H<sub>6</sub>AlO<sub>4</sub>Cl (C2/c, no. 15) | GGA-PBEsol | lattice constant a 8.645 Å | lattice constant b 13.20 Å | lattice constant c 5.144 Å
strontium zinc phosphide Sr<sub>2</sub>ZnP<sub>2</sub> (C2/c, no. 15), silicon substitutional on phosphorus, on 1 of 12 sublattice sites | GGA-PBE | calculated widest gap near the Fermi level 0.389 eV | calculated gap between filled and empty levels 0.000 eV